Task: estimate the LAK on r2SCAN geometries result for an H atom (neighbours Ga at 1.57 Å (which has 3 O); nearest O at 2.39 and 2.50 Å) at interstitial H (charge -1; as H on metal; nearest metals Ga at 1.6 Å, Ga at 2.2 Å, Ga at 2.6 Å, In at 2.8 Å and Ga at 3.1 Å) in amorphous InGaO_x (In/Ga = 1/2) (remark: such values missed their lab check, which had only other elements; a learned potential made the glass; usually not the lowest form at this charge).
Answer: ²H NMR quadrupolar coupling parameter C_Q 0.078 MHz and quadrupolar asymmetry parameter η_Q 0.20

Q: What does r²SCAN give for an H atom (neighbours Ga at 1.69 Å (which has 4 O), In at 2.03 Å (4 O); nearest O at 2.53 and 2.54 Å) at an O vacancy with one H 4.3 Å away (charge -1; as H on metal; the missing O was bonded to 1 In and 2 Ga; the metals nearest to the vacant site are Ga at 1.6 Å, Ga at 1.7 Å, In at 1.8 Å, Ga at 2.7 Å and Ga at 4.2 Å) in amorphous InGaO_x (In/Ga = 1/1) (remark: such values missed their lab check, which had only other elements; a learned potential made the glass; metals trap two of the electrons, and in HSE06 such forms are almost never as stable as charge +1)?
A: The ²H NMR quadrupolar coupling parameter C_Q is 0.073 MHz and the quadrupolar asymmetry parameter η_Q is 0.07.

Task: estimate the LAK on r2SCAN geometries result for an H atom (of a hydroxyl; nearest O at 0.975 and 2.15 Å; its O has Ga at 1.87 Å (which has 4 O), In at 2.20 Å (5 O)) at interstitial H (charge +1; as a hydroxyl; nearest metals Ga at 2.4 Å, In at 2.6 Å, Ga at 2.7 Å, Zn at 2.9 Å and Ga at 3.2 Å) in a-InGaZnO (In:Ga:Zn = 1:3:2) (remark: such values missed their lab check, which had only other elements; a learned potential made the glass).
Answer: ²H NMR quadrupolar coupling parameter C_Q 0.264 MHz and quadrupolar asymmetry parameter η_Q 0.07

Q: What does r²SCAN give for an H atom (neighbours Ga at 1.53 Å (which has 3 O); nearest O at 2.54 and 2.67 Å) at an O vacancy with two H 2.1 and 4.1 Å away (charge +2; as one H on metal and a hydroxyl; the missing O was bonded to 1 In and 2 Ga; the metals nearest to the vacant site are Ga at 2.4 Å, In at 2.5 Å, Ga at 2.6 Å, In at 3.2 Å and In at 3.3 Å) in a-InGaZnO (In:Ga:Zn = 3:2:1) (remark: such values missed their lab check, which had only other elements; a learned potential made the glass)?
A: The ²H NMR quadrupolar coupling parameter C_Q is 0.090 MHz and the quadrupolar asymmetry parameter η_Q is 0.02.

Task: estimate the LAK on r2SCAN geometries result for an H atom (neighbours Ga at 1.78 Å (which has 4 O), In at 1.84 Å (5 O); nearest O at 2.47 and 2.48 Å) at an O vacancy with one H 4.2 Å away (charge -1; as H on metal; the missing O was bonded to 1 In and 2 Ga; the metals nearest to the vacant site are Zn at 1.7 Å, In at 1.8 Å, In at 2.3 Å, In at 2.4 Å and Ga at 3.5 Å) in amorphous In-Ga-Zn oxide (In:Ga:Zn = 4:1:1) (remark: such values missed their lab check, which had only other elements; a learned potential made the glass; metals trap two of the electrons, and in HSE06 such forms are almost never as stable as charge +1).
Answer: ²H NMR quadrupolar coupling parameter C_Q 0.073 MHz and quadrupolar asymmetry parameter η_Q 0.15

Q: What does LAK on r2SCAN geometries give for an H atom (neighbours Zn at 1.64 Å (which has 4 O), In at 2.22 Å (5 O), In at 2.25 Å (5 O); nearest O at 2.40 and 2.48 Å) at an O vacancy with one H 2.9 Å away (charge -1; as H on metal; the missing O was bonded to 2 In, 1 Ga and 1 Zn; the metals nearest to the vacant site are Ga at 1.4 Å, In at 2.0 Å, In at 2.2 Å, Zn at 2.4 Å and Ga at 3.2 Å) in a-InGaZnO (In:Ga:Zn = 3:1:1) (remark: such values missed their lab check, which had only other elements; a learned potential made the glass; the structure isn't a minimum in HSE06; it may ionize in a larger cell; metals trap two of the electrons, and in HSE06 such forms are almost never as stable as charge +1)?
A: The ²H NMR quadrupolar coupling parameter C_Q is 0.055 MHz and the quadrupolar asymmetry parameter η_Q is 0.40.

Q: What does HSE06 on r2SCAN geometries give for an H atom (neighbours Zn at 1.56 Å (which has 3 O), Zn at 1.93 Å (4 O), Zn at 2.07 Å (3 O); nearest O at 2.34 and 2.68 Å) at an O vacancy holding one H (charge -1; as H on metal; the missing O was bonded to 1 In and 3 Zn; nearest metals Zn at 1.6 Å, Zn at 1.9 Å, In at 2.1 Å, Zn at 2.5 Å and Zn at 3.1 Å) in amorphous InZnO_x (In/Zn = 1/5) (remark: such values missed their lab check, which had only other elements; a learned potential made the glass; it may ionize in a larger cell; metals trap two of the electrons, and in HSE06 such forms are almost never as stable as charge +1)?
A: The ²H NMR quadrupolar coupling parameter C_Q is 0.066 MHz and the quadrupolar asymmetry parameter η_Q is 0.40.

Q: What does r²SCAN give for an H atom (neighbours In at 1.71 Å (which has 4 O), Zn at 2.05 Å (4 O); nearest O at 2.31 and 2.39 Å) at an O vacancy with one H 3.3 Å away (charge -1; as H on metal; the missing O was bonded to 2 In and 2 Zn; the metals nearest to the vacant site are In at 1.6 Å, Zn at 1.8 Å, Zn at 2.0 Å, Zn at 2.3 Å and Zn at 3.6 Å) in a-InGaZnO (In:Ga:Zn = 5:1:6) (remark: such values missed their lab check, which had only other elements; a learned potential made the glass; it may ionize in a larger cell; metals trap two of the electrons, and in HSE06 such forms are almost never as stable as charge +1)?
A: The ²H NMR quadrupolar coupling parameter C_Q is 0.076 MHz and the quadrupolar asymmetry parameter η_Q is 0.02.

Q: What does HSE06 on r2SCAN geometries give for an H atom (of a hydroxyl; nearest O at 0.971 and 2.02 Å; its O has Zn at 2.01 Å (which has 4 O), Zn at 2.01 Å (5 O), Zn at 2.04 Å (4 O)) at interstitial H (charge +1; as a hydroxyl; nearest metals Zn at 2.2 Å, Zn at 2.3 Å, Zn at 2.5 Å, Zn at 2.7 Å and Zn at 2.7 Å) in amorphous InZnO_x (In/Zn = 1/3) (remark: such values missed their lab check, which had only other elements; a learned potential made the glass)?
A: The ²H NMR quadrupolar coupling parameter C_Q is 0.280 MHz and the quadrupolar asymmetry parameter η_Q is 0.04.

Task: estimate the r²SCAN result for an H atom (neighbours Zn at 1.70 Å (which has 3 O), Zn at 1.73 Å (2 O); nearest O at 2.75 and 2.79 Å) at an O vacancy holding two H (charge 0; as two H on metals; the missing O was bonded to 4 Zn; nearest metals Zn at 1.6 Å, Zn at 1.8 Å, Zn at 2.3 Å, Zn at 2.6 Å and Zn at 3.4 Å) in amorphous GaZnO_x (Ga/Zn = 1/2) (remark: such values missed their lab check, which had only other elements; a learned potential made the glass).
Answer: ²H NMR quadrupolar coupling parameter C_Q 0.054 MHz and quadrupolar asymmetry parameter η_Q 0.43

Q: What does LAK on r2SCAN geometries give for an H atom (of a hydroxyl; nearest O at 0.967 and 2.36 Å; its O has Ga at 2.18 Å (which has 6 O), In at 2.22 Å (5 O), In at 2.45 Å (6 O)) at an O vacancy holding two H (charge +2; as one H on metal and a hydroxyl; the missing O was bonded to 2 In and 1 Ga; nearest metals Ga at 1.9 Å, In at 2.2 Å, In at 2.2 Å, In at 3.4 Å and In at 3.7 Å) in amorphous In-Ga oxide (In:Ga = 2:1) (remark: such values missed their lab check, which had only other elements; a learned potential made the glass)?
A: The ²H NMR quadrupolar coupling parameter C_Q is 0.303 MHz and the quadrupolar asymmetry parameter η_Q is 0.01.

Q: What does LAK on r2SCAN geometries give for an H atom (neighbours Ga at 1.58 Å (which has 3 O), Ga at 2.02 Å (4 O); nearest O at 2.48 and 2.58 Å) at an O vacancy holding two H (charge +2; as one H on metal and a hydroxyl; the missing O was bonded to 3 Ga; nearest metals Ga at 1.8 Å, Ga at 2.0 Å, Ga at 2.2 Å, Ga at 3.1 Å and Zn at 3.6 Å) in amorphous GaZnO_x (Ga/Zn = 5/1) (remark: such values missed their lab check, which had only other elements; a learned potential made the glass)?
A: The ²H NMR quadrupolar coupling parameter C_Q is 0.087 MHz and the quadrupolar asymmetry parameter η_Q is 0.13.

Q: What does LAK on r2SCAN geometries give for an H atom (neighbours Ga at 1.52 Å (which has 3 O), In at 2.14 Å (5 O); nearest O at 2.40 and 2.44 Å; H at 2.24 Å) at an O vacancy holding two H (charge 0; as two H on metals; the missing O was bonded to 2 In and 2 Ga; nearest metals Ga at 2.2 Å, In at 2.3 Å, In at 2.4 Å, Ga at 2.5 Å and In at 3.4 Å) in amorphous In-Ga-Zn oxide (In:Ga:Zn = 2:3:1) (remark: such values missed their lab check, which had only other elements; a learned potential made the glass)?
A: The ²H NMR quadrupolar coupling parameter C_Q is 0.112 MHz and the quadrupolar asymmetry parameter η_Q is 0.06.

Task: estimate the LAK on r2SCAN geometries result for an H atom (of a hydroxyl; nearest O at 0.975 and 2.00 Å; its O has In at 2.16 Å (which has 6 O), In at 2.20 Å (6 O), In at 2.36 Å (6 O)) at interstitial H (charge +1; as a hydroxyl; nearest metals In at 2.5 Å, Zn at 2.6 Å, In at 2.6 Å, Zn at 2.7 Å and Zn at 2.8 Å) in a-InGaZnO (In:Ga:Zn = 2:1:3) (remark: such values missed their lab check, which had only other elements; a learned potential made the glass).
Answer: ²H NMR quadrupolar coupling parameter C_Q 0.266 MHz and quadrupolar asymmetry parameter η_Q 0.05

Task: estimate the LAK on r2SCAN geometries result for an H atom (neighbours Zn at 1.62 Å (which has 3 O), Zn at 1.69 Å (3 O); nearest O at 2.52 and 2.60 Å) at interstitial H (charge -1; as H on metal; nearest metals Zn at 1.6 Å, Zn at 1.7 Å, Ga at 3.2 Å, Ga at 3.2 Å and Ga at 3.5 Å) in amorphous GaZnO_x (Ga/Zn = 1/1) (remark: such values missed their lab check, which had only other elements; a learned potential made the glass; usually not the lowest form at this charge; includes a lasting rearrangement of the glass).
Answer: ²H NMR quadrupolar coupling parameter C_Q 0.089 MHz and quadrupolar asymmetry parameter η_Q 0.13

Task: estimate the r²SCAN result for an H atom (neighbours In at 1.83 Å (which has 5 O), In at 1.96 Å (5 O); nearest O at 2.52 and 2.53 Å) at an O vacancy with one H 3.3 Å away (charge -1; as H on metal; the missing O was bonded to 3 In; the metals nearest to the vacant site are In at 1.4 Å, In at 1.9 Å, In at 2.3 Å, In at 3.1 Å and In at 3.8 Å) in non-crystalline In2O3 (remark: such values missed their lab check, which had only other elements; a learned potential made the glass; metals trap two of the electrons, and in HSE06 such forms are almost never as stable as charge +1).
Answer: ²H NMR quadrupolar coupling parameter C_Q 0.063 MHz and quadrupolar asymmetry parameter η_Q 0.23

Task: estimate the LAK on r2SCAN geometries result for an H atom (neighbours Ga at 1.52 Å (which has 3 O); nearest O at 2.63 and 2.72 Å) at an O vacancy holding one H (charge -1; as H on metal; the missing O was bonded to 1 In and 2 Ga; nearest metals Ga at 1.8 Å, In at 2.1 Å, Ga at 2.1 Å, Ga at 3.4 Å and Ga at 3.6 Å) in amorphous InGaO_x (In/Ga = 1/5) (remark: such values missed their lab check, which had only other elements; a learned potential made the glass; metals trap two of the electrons, and in HSE06 such forms are almost never as stable as charge +1).
Answer: ²H NMR quadrupolar coupling parameter C_Q 0.092 MHz and quadrupolar asymmetry parameter η_Q 0.05

Task: estimate the LAK on r2SCAN geometries result for an H atom (neighbours In at 1.74 Å (which has 4 O); nearest O at 2.74 and 2.76 Å) at an O vacancy holding one H (charge -1; as H on metal; the missing O was bonded to 4 In; nearest metals In at 2.0 Å, In at 2.0 Å, In at 2.5 Å, In at 2.5 Å and Zn at 3.4 Å) in a-InGaZnO (In:Ga:Zn = 10:1:1) (remark: such values missed their lab check, which had only other elements; a learned potential made the glass; it may ionize in a larger cell; metals trap two of the electrons, and in HSE06 such forms are almost never as stable as charge +1).
Answer: ²H NMR quadrupolar coupling parameter C_Q 0.060 MHz and quadrupolar asymmetry parameter η_Q 0.07

Task: estimate the r²SCAN result for an H atom (neighbours Zn at 1.77 Å (which has 4 O), In at 1.85 Å (4 O); nearest O at 2.45 and 2.54 Å) at an O vacancy holding one H (charge -1; as H on metal; the missing O was bonded to 2 In, 1 Ga and 1 Zn; nearest metals In at 1.8 Å, Zn at 1.9 Å, Ga at 2.3 Å, In at 2.6 Å and Zn at 3.0 Å) in amorphous InGaZnO4 (remark: such values missed their lab check, which had only other elements; a learned potential made the glass; it may ionize in a larger cell; metals trap two of the electrons, and in HSE06 such forms are almost never as stable as charge +1).
Answer: ²H NMR quadrupolar coupling parameter C_Q 0.039 MHz and quadrupolar asymmetry parameter η_Q 0.83

Task: estimate the LAK on r2SCAN geometries result for an H atom (of a hydroxyl; nearest O at 0.997 and 1.74 Å; its O has Ga at 1.97 Å (which has 5 O), In at 2.15 Å (6 O), Zn at 2.21 Å (5 O)) at interstitial H (charge +1; as a hydroxyl; nearest metals Zn at 2.5 Å, Ga at 2.6 Å, In at 2.6 Å, Ga at 2.8 Å and Ga at 2.8 Å) in amorphous In-Ga-Zn oxide (In:Ga:Zn = 1:4:1) (remark: such values missed their lab check, which had only other elements; a learned potential made the glass; includes a lasting rearrangement of the glass).
Answer: ²H NMR quadrupolar coupling parameter C_Q 0.200 MHz and quadrupolar asymmetry parameter η_Q 0.06

Task: estimate the LAK on r2SCAN geometries result for an H atom (of a hydroxyl; nearest O at 0.989 and 1.80 Å; its O has Zn at 2.10 Å (which has 4 O), Zn at 2.13 Å (4 O), In at 2.19 Å (5 O)) at interstitial H (charge -1; as a hydroxyl; nearest metals Zn at 2.5 Å, Zn at 2.6 Å, Ga at 2.7 Å, In at 2.9 Å and Zn at 3.0 Å) in a-InGaZnO (In:Ga:Zn = 1:1:2) (remark: such values missed their lab check, which had only other elements; a learned potential made the glass; metals trap two of the electrons, and in HSE06 such forms are almost never as stable as charge +1; includes a lasting rearrangement of the glass).
Answer: ²H NMR quadrupolar coupling parameter C_Q 0.225 MHz and quadrupolar asymmetry parameter η_Q 0.02

Task: estimate the HSE06 on r2SCAN geometries result for an H atom (neighbours Ga at 1.65 Å (which has 4 O), Zn at 1.79 Å (4 O); nearest O at 2.35 and 2.36 Å) at an O vacancy with one H 3.3 Å away (charge -1; as H on metal; the missing O was bonded to 2 Ga and 1 Zn; the metals nearest to the vacant site are In at 1.5 Å, Ga at 1.8 Å, Zn at 2.1 Å, In at 3.2 Å and Ga at 3.3 Å) in a-InGaZnO (In:Ga:Zn = 1:2:1) (remark: such values missed their lab check, which had only other elements; a learned potential made the glass; metals trap two of the electrons, and in HSE06 such forms are almost never as stable as charge +1).
Answer: ²H NMR quadrupolar coupling parameter C_Q 0.069 MHz and quadrupolar asymmetry parameter η_Q 0.21

Q: What does LAK on r2SCAN geometries give for an H atom (of a hydroxyl; nearest O at 0.966 and 2.19 Å; its O has Ga at 1.88 Å (which has 5 O), Zn at 2.09 Å (5 O)) at interstitial H (charge -1; as a hydroxyl; nearest metals Ga at 2.4 Å, Zn at 2.7 Å, Ga at 2.7 Å, Ga at 3.0 Å and Zn at 3.1 Å) in amorphous Ga-Zn oxide (Ga:Zn = 2:1) (remark: such values missed their lab check, which had only other elements; a learned potential made the glass; metals trap two of the electrons)?
A: The ²H NMR quadrupolar coupling parameter C_Q is 0.297 MHz and the quadrupolar asymmetry parameter η_Q is 0.03.

Q: What does r²SCAN give for an H atom (of a hydroxyl; nearest O at 0.980 and 1.78 Å; its O has Zn at 2.01 Å (which has 4 O), In at 2.24 Å (4 O)) at interstitial H (charge -1; as a hydroxyl; nearest metals Zn at 2.5 Å, Zn at 2.6 Å, In at 2.7 Å, In at 2.8 Å and In at 3.1 Å) in a-InGaZnO (In:Ga:Zn = 1:3:6) (remark: such values missed their lab check, which had only other elements; a learned potential made the glass; metals trap two of the electrons, and in HSE06 such forms are almost never as stable as charge +1)?
A: The ²H NMR quadrupolar coupling parameter C_Q is 0.242 MHz and the quadrupolar asymmetry parameter η_Q is 0.04.